First-principles data

Crystal & Space group & Functional & Remark & Formation energy per atom [eV per atom] \\
\hline
Ta6Ir5Ru3Al2 & I4mm & optB86b-vdW & doubtful: it includes the strain energy of another functional's geometry & -0.6 \\
Y2Sc4Al3InN10 & C2/m & PBEsol & - & -1.5 \\
NaAgBaFeV2O8 & P3m1 & PBEsol & - & -2.1 \\
ZrTaC2 & P4/nmm & r2SCAN & - & -0.9 \\
SnSiO4 & No. 173 & r2SCAN-L & - & -2.1 \\
WTa2 & No. 139 & WC & doubtful: it includes the strain energy of another functional's geometry & -0.1 \\
SnMgK2S4 & No. 121 & r2SCAN & - & -1.2 \\
Al2GeS & No. 122 & PET-OMat-S (machine-learned potential) & - & -0.4 \\
Hf2SiGeO8 & No. 119 & PBEsol & - & -3.0 \\
Sn2VS5Se & No. 8 & vdW-DF & doubtful: it includes the strain energy of another functional's geometry & -0.5 \\
Co2Rh3IrRu4 & No. 5 & PBEsol & - & 0.1 \\
TiSnO3 & No. 11 & r2SCAN & - & -2.5 \\